- amorphous phase of In-Ga-Zn-O with 1:1:2 cation stoichiometry, Ga atom (bonded to 4 O; 2.86 Å from the defect) at interstitial H (charge -1; as a hydroxyl; nearest metals Zn at 2.4 Å, In at 2.6 Å, In at 2.7 Å, Ga at 2.9 Å and Zn at 2.9 Å): r2SCAN meta-GGA (remark: not checked against measurements; a learned potential made the glass; it may ionize in a larger cell; metals trap two of the electrons, and in HSE06 such forms are almost never as stable as charge +1; includes a lasting rearrangement of the glass; without the cell's charged background, about 0.2 eV higher per unit of positive charge; with the core hole its sign may differ) Ga 1s binding energy shift in the initial-state approximation, relative to the Ga mean in the pristine film 0.22 eV, initial-state Ga 1s core-level shift (CLS) from the same atom's binding energy in the pristine structure 0.30 eV
- reaction Mo(PhEt)2* → Mo(cyclo[C(CHCH3)CHCHCHCHCH])(PhEt)* + H* on Mo(321), PhEt: ethylbenzene: harmonic transition-state theory on RPBE//rev-vdW-DF2 (remark: an adsorbate's ring lies on the surface, and has nearly left its metal) log₁₀ of the forward rate constant k_f (s⁻¹) at 200 °C 5.7, log₁₀ of the forward rate constant k_f (s⁻¹) at 300 °C 6.8, log₁₀ of the forward rate constant k_f (s⁻¹) at 400 °C 7.7
- ZnTe (#216), under [110] uniaxial tensile stress: r2SCAN meta-GGA (remark: not checked against measurements) critical engineering strain ε_c at peak tensile stress 27.5 %
- gaseous MoSF4, name: tetrafluorosulfidomolybdenum: binary-encounter-Bethe (BEB) theory on G0W0 levels//ωB97X-D3(BJ) (remark: not checked against measurements) total electron-impact ionization cross section Q_ion(15 eV) 0.544 Å², total electron-impact ionization cross section Q_ion(20 eV) 2.64 Å², total electron-impact ionization cross section Q_ion(30 eV) 6.40 Å², total electron-impact ionization cross section Q_ion(50 eV) 10.1 Å², total electron-impact ionization cross section Q_ion(70 eV) 11.4 Å², total electron-impact ionization cross section Q_ion(100 eV) 11.9 Å²
- amorphous phase of In-Ga-Zn-O with 3:1:1 cation stoichiometry, O atom (of those within 4 Å) whose 1s level changes most at an O vacancy holding one H (charge +1): HSE06 ΔSCF on r2SCAN geometries (remark: not checked against measurements; a learned potential made the glass; some sites include a lasting rearrangement of the glass) O 1s binding energy shift scatter (1σ, 24 sites) 0.47 eV
- amorphous Ga-Zn mixed oxide with a molar Ga-to-Zn ratio of 1:1, Ga atom (bonded to 4 O; 2.82 Å from the defect) at interstitial H (charge +1; as a hydroxyl; nearest metals Zn at 2.5 Å, Ga at 2.5 Å, Zn at 2.5 Å, Zn at 2.6 Å and Ga at 2.8 Å): r2SCAN meta-GGA (remark: such values missed their lab check; a learned potential made the glass; includes a lasting rearrangement of the glass) ⁷¹Ga quadrupolar coupling constant C_Q 18.2 MHz, quadrupolar asymmetry parameter η_Q 0.29
- amorphous InGaZnO4 with 6.9 OH/nm², loss peak (mostly the antisymmetric C-H stretch of CH3 bonded to Si) in the infrared difference spectrum (after less before, reacting groups only, field normal to the surface, 20 cm-1 line width) of the step O-H* + O-SiMe2(NMe2)* → (O)2SiMe2* + HNMe2 (earlier: SiMe2(NMe2)2 binds at O-H and loses NMe2 as HNMe2), slab model with a cell area of 1.2 nm²: r2SCAN+rVV10 (remark: not checked against measurements; one small patch, and a learned potential made the glass; the product may have lower forms) infrared (IR) absorption intensity lost per simulation cell, as for one line of the same height 3.9 km/mol
- diffusion of V along the (10-12)[1-210] symmetric tilt GB in hcp Ru: r2SCAN meta-GGA (remark: this method missed its lab check) E_m of the V–vacancy complex on Ru sites, ∥ [1-210] 2.33 eV, E_m of the V–vacancy complex on Ru sites, ∥ [10-1-1] 2.61 eV, E_m^[1-210] (V interstitial/interstitialcy) 0.48 eV